Crystal, Symmetry, System, Functional, Remark, Result, observed
Zr2PdNiCu2In2, P-4m2, "Ag substituting for Ni, 1 in 4", GGA-PBEsol, -, DOS within ~0.4 eV of E_F 0.386 states/eV per atom, -
HfNiP, P63/mmc, -, HSE, -, DOS within ~0.2 eV of E_F 0.368 states/eV per atom, -
Y2ScHf3Ir6, Immm, -, GGA-PBEsol, -, DOS within ~0.4 eV of E_F 0.631 states/eV per atom; ω_max(Γ) of the simulation cell 262.9 cm⁻¹; excess enthalpy over a mechanical mixture of I4/mmm ScHfIr2 and I4/mmm YHfIr2 3.863 meV per atom, -
AuAg3, Cmcm, "(001) facet, 9.4 Å film", r²SCAN, -, E_vac − E_F 4.45 eV, -
Sr2ScO3Cl, P4/nmm, "(100) surface, 10.2 Å film", BEEF-vdW, -, calculated minimum direct band gap 2.566 eV, -
La2Ir4CuAs3, P-4m2, "neutral La vacancy, 30-atom cell", r2SCAN+D3(BJ), -, DOS within ~0.4 eV of E_F 0.423 states/eV per atom, -
TaW5, C2/m, "neutral W vacancy (site 3 of 3), 36-atom cell", r²SCAN, -, mean outward NN displacement Δr around the defect -0.046 Å; largest displacement of a host atom 0.075 Å, -
Fe5Co4Pd, P4/m, "(101) facet, 10.4 Å film", EAM (force field), -, γ_surf 1.99 J m⁻², -
TaFeTe2, P3m1, "two-dimensional (2D) nanosheet, 3 layers", rVV10, -, net magnetic moment μ 0.23 μ_B/atom, -
rhombohedral Al4C3, R-3m, "Ir substituting for Al (4-fold site), 1 in 36", DD-RSH-CAM, -, calculated maximum bandgap in the neighbourhood of the Fermi energy 1.686 eV; calculated occupied-unoccupied gap 1.686 eV, undoped Al4C3 (R-3m): band gap = 3.0 eV (approximate value)
BaCu2Al, R-3m, "(11-20) surface, 12.8 Å film", HSE12, doubtful: it includes the strain energy of another functional's geometry, γ_surf 0.89 J m⁻², -
Ga2Al3, R-3m, "Sn substituting for Al (next to 6 Al and 6 Ga), 1 in 21", HSE, -, substitution energy E_sub 0.61 eV, -
LaScP, I4/mmm, "(100) surface, 6.3 Å film", HISS+SOC, doubtful: it includes the strain energy of another functional's geometry, γ_surf 1.01 J m⁻², -
Ga8PAs7, Fmm2, "neutral Ga-on-As antisite (site 2 of 3), 32-atom cell, from the pure elements", optPBE-vdW, doubtful: it includes the strain energy of another functional's geometry, formation energy 1.66 eV, -
RuCo2CuAl4, I4/mmm, "(100) facet, 7.9 Å film", r²SCAN, -, ⟨d_NN⟩ 2.463 Å; slab thickness d between the centres of the outermost atoms 6.102 Å; minimum interatomic distance 2.404 Å, -
Hf3ZrBi2P2, P3m1, "(11-20) facet, 3.8 Å film", r²SCAN, doubtful, DOS within ~0.2 eV of E_F 0.511 states/eV per atom, -
Hf2N, Pnnm, "(010) facet, 5.4 Å film", GGA-PBEsol, -, E_vac − E_F 3.68 eV, -
CaTi2O4, Cmcm, "P incorporated on the O sublattice (next to 2 Ca and 3 Ti), 1 in 24", SOGGA, -, DOS within ~0.4 eV of E_F 0.431 states/eV per atom, -
Ta4Mo3, C2/m, -, vdW-DF3-opt1, -, calculated band gap 0.00 eV, -
Ti3MoIr, Cmcm, -, GGA-PBEsol, -, DOS within ~0.2 eV of E_F 1.001 states/eV per atom; shear modulus (VRH average) 80.48 GPa; modulus of elasticity (Hill average) 210.9 GPa; polycrystalline Poisson's ratio ν (Hill average) 0.310; polycrystalline longitudinal sound velocity 5.541 km/s; isotropic aggregate V_S 2.907 km/s, -
Ir2Si, Pnma, "(010) facet, 6.0 Å film", r²SCAN, -, γ_surf 2.39 J m⁻², -
HfSnS2Te2, P-3m1, "neutral H interstitial, 24-atom cell", r2SCAN+D3(BJ), -, DOS within ~0.4 eV of E_F 0.222 states/eV per atom, -
IrNi5Zn4, P4/mmm, "(110) facet, 3.7 Å film", r²SCAN, -, calculated band gap 0.00 eV, -
AuAl, Pnma, "(010) facet, 7.0 Å film", r²SCAN, -, γ_surf 1.18 J m⁻², -